Relaxed structures from a DFT study of C2 adsorbed on Mo(321) precovered with 18.9 O per nm²

They can include metastable forms and reference structures, such as a clean host or a free molecule. Learned potentials proposed many of the starting structures, and made any amorphous part.

A slab (C2Mo66O21), relaxed in rev-vdW-DF2 with the first 30 atoms held:
89
Lattice="9.9571 0 0 -1.9914 11.1768 0 0 0 25" pbc="T T F"
Mo 0 0 6
Mo 7.966 1.863 6
Mo 5.974 3.726 6
Mo 3.983 5.588 6
Mo 1.991 7.451 6
Mo 0 9.314 6
Mo 2.987 0.532 6.841
Mo 0.996 2.395 6.841
Mo 8.961 4.258 6.841
Mo 6.97 6.121 6.841
Mo 4.978 7.983 6.841
Mo 2.987 9.846 6.841
Mo 5.974 1.065 7.683
Mo 3.983 2.927 7.683
Mo 1.991 4.79 7.683
Mo 0 6.653 7.683
Mo 7.966 8.516 7.683
Mo 5.974 10.379 7.683
Mo 8.961 1.597 8.525
Mo 6.97 3.46 8.525
Mo 4.978 5.322 8.525
Mo 2.987 7.185 8.525
Mo 0.996 9.048 8.525
Mo -0.996 10.911 8.525
Mo 3.983 0.266 9.366
Mo 1.991 2.129 9.366
Mo 0 3.992 9.366
Mo 7.966 5.854 9.366
Mo 5.974 7.717 9.366
Mo 3.983 9.58 9.366
Mo 6.973 0.773 10.218
Mo 4.985 2.64 10.195
Mo 2.992 4.518 10.188
Mo 0.981 6.413 10.183
Mo -1.039 8.257 10.219
Mo 6.949 10.078 10.246
Mo 7.977 3.21 11.029
Mo 5.985 5.055 11.035
Mo -0.025 10.643 11.015
Mo 0.013 1.349 11.051
Mo 3.962 6.918 11.054
Mo 1.95 8.772 11.065
Mo 1.071 3.759 11.861
Mo -0.94 5.49 11.855
Mo 6.938 7.411 11.923
Mo 3.053 11.144 11.93
Mo 3.102 1.839 11.969
Mo 4.934 9.214 11.965
Mo 8.09 0.584 12.671
Mo 6.031 2.458 12.73
Mo 3.997 4.295 12.743
Mo 1.928 6.109 12.751
Mo -0.157 7.996 12.8
Mo 8.096 10.025 13.05
O 8.199 6.512 13.446
Mo 0.968 1.335 13.472
Mo 0.81 10.494 13.465
Mo 6.823 4.975 13.586
Mo 4.695 6.786 13.65
O 6.017 8.318 13.554
Mo 8.956 3.095 13.658
Mo 2.56 8.57 13.672
O 3.959 10.089 13.653
O 2.994 1.309 14.086
O 3.246 5.468 14.239
C 7.457 1.858 14.276
O 5.372 3.767 14.252
O 1.122 7.215 14.288
O 6.485 10.63 14.377
O -1.381 8.597 14.496
Mo 1.869 3.783 14.639
O -0.847 10.89 14.599
C 6.273 1.413 14.731
Mo -0.118 5.569 14.672
O 8.271 4.418 15.026
Mo 4.363 2.257 15.149
O 0.47 2.473 15.059
O 6.215 6.277 15.075
O 4.014 8.039 15.116
O 1.836 9.819 15.14
Mo 5.248 9.587 15.321
Mo 7.545 7.541 15.611
Mo 3.26 11.027 15.633
O 3.13 3.431 16.042
O 1.027 4.986 15.953
O -1.115 6.653 16.372
O 6.559 8.643 16.618
O 4.273 1.152 16.704
O 4.592 10.518 16.887

A slab (C2Mo66O21), relaxed in rev-vdW-DF2 with the first 30 atoms held:
89
Lattice="9.9571 0 0 -1.9914 11.1768 0 0 0 25" pbc="T T F"
Mo 0 0 6
Mo 7.966 1.863 6
Mo 5.974 3.726 6
Mo 3.983 5.588 6
Mo 1.991 7.451 6
Mo 0 9.314 6
Mo 2.987 0.532 6.841
Mo 0.996 2.395 6.841
Mo 8.961 4.258 6.841
Mo 6.97 6.121 6.841
Mo 4.978 7.983 6.841
Mo 2.987 9.846 6.841
Mo 5.974 1.065 7.683
Mo 3.983 2.927 7.683
Mo 1.991 4.79 7.683
Mo 0 6.653 7.683
Mo 7.966 8.516 7.683
Mo 5.974 10.379 7.683
Mo 8.961 1.597 8.525
Mo 6.97 3.46 8.525
Mo 4.978 5.322 8.525
Mo 2.987 7.185 8.525
Mo 0.996 9.048 8.525
Mo -0.996 10.911 8.525
Mo 3.983 0.266 9.366
Mo 1.991 2.129 9.366
Mo 0 3.992 9.366
Mo 7.966 5.854 9.366
Mo 5.974 7.717 9.366
Mo 3.983 9.58 9.366
Mo 6.941 0.771 10.232
Mo 4.978 2.65 10.187
Mo 3.006 4.541 10.159
Mo 0.99 6.425 10.181
Mo -1.016 8.265 10.169
Mo 6.931 10.114 10.225
Mo -0.021 1.367 11.031
Mo 2.018 8.793 11.046
Mo 7.956 3.21 11.074
Mo 6.015 5.033 11.13
Mo 4.007 6.919 11.056
Mo -0.037 10.669 11.057
Mo 1.076 3.763 11.801
Mo 2.944 1.854 11.891
Mo -0.907 5.625 11.901
Mo 7.029 7.39 11.896
Mo 2.941 11.114 11.913
Mo 5.041 9.25 12.137
Mo 8.071 0.699 12.732
Mo 5.774 2.223 12.736
Mo 3.933 4.226 12.713
Mo 1.962 6.147 12.736
Mo 0.021 8.151 12.68
Mo 7.986 9.987 12.719
O 8.443 6.906 13.47
Mo 0.946 1.347 13.63
Mo 9.191 3.432 13.612
Mo 4.713 6.679 13.627
O 6.18 8.137 13.563
Mo 2.768 8.628 13.714
Mo 0.892 10.586 13.676
Mo 6.773 4.47 13.776
O 9.407 0.096 14.133
C 7.512 2.383 14.095
O -0.666 9.344 14.143
O 4.448 9.802 14.135
O 3.23 5.406 14.219
O 1.225 7.367 14.227
O 5.081 3.478 14.263
C 6.858 1.295 14.472
Mo 1.76 3.93 14.565
Mo 3.568 2.031 14.668
Mo -0.061 5.856 14.707
O 6.147 5.964 14.915
Mo 5.298 0.187 15.032
O 8.363 4.681 15.014
O 2.181 0.669 15.103
O 0.355 2.608 15.096
O 3.877 7.707 15.199
O 2.014 9.786 15.178
Mo 7.268 7.495 15.556
O 6.84 9.352 15.692
O 2.905 3.247 15.959
O 0.982 5.152 15.991
Mo 5.002 9.088 16.025
O 4.654 1.349 16.243
O -1.136 7.119 16.218
O 5.912 7.643 16.898
O 4.26 10.381 16.911

A slab (C2Mo66O21), relaxed in rev-vdW-DF2 with the first 30 atoms held:
89
Lattice="9.9571 0 0 -1.9914 11.1768 0 0 0 25" pbc="T T F"
Mo 0 0 6
Mo 7.966 1.863 6
Mo 5.974 3.726 6
Mo 3.983 5.588 6
Mo 1.991 7.451 6
Mo 0 9.314 6
Mo 2.987 0.532 6.841
Mo 0.996 2.395 6.841
Mo 8.961 4.258 6.841
Mo 6.97 6.121 6.841
Mo 4.978 7.983 6.841
Mo 2.987 9.846 6.841
Mo 5.974 1.065 7.683
Mo 3.983 2.927 7.683
Mo 1.991 4.79 7.683
Mo 0 6.653 7.683
Mo 7.966 8.516 7.683
Mo 5.974 10.379 7.683
Mo 8.961 1.597 8.525
Mo 6.97 3.46 8.525
Mo 4.978 5.322 8.525
Mo 2.987 7.185 8.525
Mo 0.996 9.048 8.525
Mo -0.996 10.911 8.525
Mo 3.983 0.266 9.366
Mo 1.991 2.129 9.366
Mo 0 3.992 9.366
Mo 7.966 5.854 9.366
Mo 5.974 7.717 9.366
Mo 3.983 9.58 9.366
Mo 6.96 0.762 10.226
Mo 4.987 2.64 10.172
Mo 2.98 4.519 10.172
Mo 0.972 6.419 10.181
Mo -1.03 8.26 10.219
Mo 6.956 10.098 10.236
Mo 7.991 3.214 11.026
Mo 5.975 5.068 11.023
Mo 3.954 6.908 11.04
Mo 0.002 1.342 11.079
Mo 1.97 8.794 11.062
Mo 0 10.664 11.073
Mo 3.039 1.863 11.919
Mo 1.029 3.753 11.867
Mo -0.967 5.514 11.874
Mo 6.936 7.408 11.892
Mo 4.916 9.169 11.959
Mo 2.992 11.156 12.028
Mo 6.028 2.471 12.643
Mo 8.032 0.558 12.686
Mo 3.993 4.257 12.714
Mo 1.927 6.085 12.732
Mo -0.012 8.053 12.734
Mo 8.05 9.92 12.841
O 8.063 6.407 13.496
Mo 6.755 4.875 13.602
Mo 4.688 6.724 13.646
O 6.02 8.239 13.553
Mo 1.086 1.362 13.651
Mo 8.95 3.073 13.668
Mo 2.576 8.523 13.701
O 3.989 9.962 13.659
Mo 0.903 10.618 13.697
O 5.32 3.636 14.232
O 3.233 5.409 14.225
C 6.323 1.157 14.339
C 7.435 1.893 14.276
O 1.114 7.18 14.276
O -1.307 8.514 14.34
O 6.47 10.554 14.291
O -1.051 10.747 14.39
Mo 1.888 3.788 14.562
Mo -0.118 5.558 14.647
Mo 4.087 2.005 14.655
O 8.259 4.408 15.008
O 2.606 0.858 15.099
O 0.41 2.519 15.088
O 6.148 6.183 15.09
O 4.022 7.948 15.121
O 1.917 9.707 15.244
Mo 5.275 9.504 15.309
Mo 7.602 7.428 15.432
Mo 3.332 10.995 15.58
O 3.162 3.237 15.833
O 1.004 4.948 15.928
O -1.083 6.632 16.319
O 6.69 8.585 16.442
O 4.923 1.334 16.506
O 4.616 10.303 16.89

A slab (C2Mo66O21), relaxed in rev-vdW-DF2 with the first 30 atoms held:
89
Lattice="9.9571 0 0 -1.9914 11.1768 0 0 0 25" pbc="T T F"
Mo 0 0 6
Mo 7.966 1.863 6
Mo 5.974 3.726 6
Mo 3.983 5.588 6
Mo 1.991 7.451 6
Mo 0 9.314 6
Mo 2.987 0.532 6.841
Mo 0.996 2.395 6.841
Mo 8.961 4.258 6.841
Mo 6.97 6.121 6.841
Mo 4.978 7.983 6.841
Mo 2.987 9.846 6.841
Mo 5.974 1.065 7.683
Mo 3.983 2.927 7.683
Mo 1.991 4.79 7.683
Mo 0 6.653 7.683
Mo 7.966 8.516 7.683
Mo 5.974 10.379 7.683
Mo 8.961 1.597 8.525
Mo 6.97 3.46 8.525
Mo 4.978 5.322 8.525
Mo 2.987 7.185 8.525
Mo 0.996 9.048 8.525
Mo -0.996 10.911 8.525
Mo 3.983 0.266 9.366
Mo 1.991 2.129 9.366
Mo 0 3.992 9.366
Mo 7.966 5.854 9.366
Mo 5.974 7.717 9.366
Mo 3.983 9.58 9.366
Mo 6.957 0.772 10.212
Mo 4.97 2.653 10.169
Mo 2.959 4.525 10.182
Mo 0.989 6.412 10.21
Mo -1.02 8.258 10.242
Mo 6.964 10.075 10.24
Mo -0.033 1.339 11.02
Mo 7.954 3.194 11.048
Mo 5.999 5.061 10.996
Mo 3.979 6.917 11.045
Mo -0.027 10.641 11.046
Mo 1.999 8.795 11.069
Mo 4.998 0 11.877
Mo 3.034 1.825 11.892
Mo -0.95 5.508 11.871
Mo 6.967 7.385 11.866
Mo 1.038 3.775 12.042
Mo 4.981 9.212 11.951
Mo 4.082 4.269 12.624
Mo 1.992 6.194 12.725
Mo 7.98 0.492 12.781
Mo 5.966 2.358 12.755
Mo 0.068 8.038 12.821
Mo 8.087 9.961 13.005
Mo 0.791 1.242 13.398
O 8.094 6.399 13.537
O 6.156 8.344 13.501
Mo 0.997 10.679 13.532
Mo 8.789 3.027 13.61
Mo 6.751 4.917 13.572
Mo 4.708 6.793 13.716
Mo 2.707 8.717 13.747
O 4.315 10.188 13.701
O 2.727 1.548 14.009
C 2.455 4.382 14.048
C 3.318 5.467 14.244
O 7.092 1.591 14.276
O 5.378 3.677 14.274
O 1.294 7.309 14.337
O -1.232 8.55 14.355
O 6.662 10.637 14.426
O -0.74 10.819 14.512
Mo -0.122 5.61 14.57
Mo 5.348 0.54 14.918
O 8.254 4.366 14.962
O -0.041 2.092 15.094
Mo 3.889 2.712 15.085
O 6.164 6.191 15.092
O 4.138 8.155 15.167
O 2.155 10.175 15.16
Mo 1.348 3.369 15.398
Mo 7.697 7.364 15.393
Mo 5.408 9.615 15.455
O 0.906 4.951 16.166
O 5.087 1.744 16.276
O -0.991 6.609 16.323
O 6.716 8.621 16.355
O 4.612 10.741 16.51
O 2.697 2.729 16.603

A slab (Mo66O21), relaxed in rev-vdW-DF2 with the first 30 atoms held:
87
Lattice="9.9571 0 0 -1.9914 11.1768 0 0 0 25" pbc="T T F"
Mo 0 0 6
Mo 7.966 1.863 6
Mo 5.974 3.726 6
Mo 3.983 5.588 6
Mo 1.991 7.451 6
Mo 0 9.314 6
Mo 2.987 0.532 6.841
Mo 0.996 2.395 6.841
Mo 8.961 4.258 6.841
Mo 6.97 6.121 6.841
Mo 4.978 7.983 6.841
Mo 2.987 9.846 6.841
Mo 5.974 1.065 7.683
Mo 3.983 2.927 7.683
Mo 1.991 4.79 7.683
Mo 0 6.653 7.683
Mo 7.966 8.516 7.683
Mo 5.974 10.379 7.683
Mo 8.961 1.597 8.525
Mo 6.97 3.46 8.525
Mo 4.978 5.322 8.525
Mo 2.987 7.185 8.525
Mo 0.996 9.048 8.525
Mo -0.996 10.911 8.525
Mo 3.983 0.266 9.366
Mo 1.991 2.129 9.366
Mo 0 3.992 9.366
Mo 7.966 5.854 9.366
Mo 5.974 7.717 9.366
Mo 3.983 9.58 9.366
Mo 6.976 0.762 10.228
Mo 4.98 2.643 10.21
Mo 2.992 4.518 10.197
Mo 0.986 6.415 10.194
Mo -1.023 8.266 10.225
Mo 6.96 10.092 10.266
Mo -0.017 1.334 11.038
Mo 7.941 3.218 11.041
Mo 5.974 5.051 11.032
Mo -0.015 10.653 11.017
Mo 3.963 6.905 11.056
Mo 1.987 8.776 11.053
Mo 1.015 3.767 11.865
Mo -0.952 5.559 11.853
Mo 6.943 7.39 11.884
Mo 4.975 9.183 11.913
Mo 3.031 11.158 11.912
Mo 3.054 1.854 11.959
Mo 6.025 2.324 12.737
Mo 7.992 0.645 12.818
Mo 3.994 4.266 12.759
Mo 1.972 6.098 12.799
Mo 0.014 8.034 12.793
Mo 8.12 9.98 12.96
Mo 0.904 1.282 13.436
Mo 8.97 3.113 13.532
O 8.043 6.414 13.502
O 6.077 8.28 13.54
Mo 0.948 10.578 13.484
Mo 6.785 4.863 13.569
O 4.157 10.06 13.586
Mo 4.706 6.778 13.67
Mo 2.648 8.622 13.699
O 2.85 1.415 14.088
O 5.404 3.638 14.272
O 3.267 5.436 14.292
O 1.228 7.277 14.333
O 6.627 10.635 14.3
O -1.297 8.55 14.364
O -0.783 10.824 14.515
Mo 1.704 3.842 14.584
Mo -0.144 5.676 14.57
O 8.307 4.359 14.927
O 0.345 2.446 14.975
Mo 5.545 0.264 15.082
Mo 4.133 2.471 15.115
O 6.146 6.173 15.086
O 4.067 8.098 15.135
O 2.116 10.105 15.109
Mo 5.281 9.67 15.325
Mo 7.563 7.454 15.41
O 1.014 5.017 15.898
O 5.493 1.819 16.224
O 2.79 3.029 16.162
O -1.101 6.654 16.276
O 6.65 8.664 16.379
O 4.709 10.733 16.647
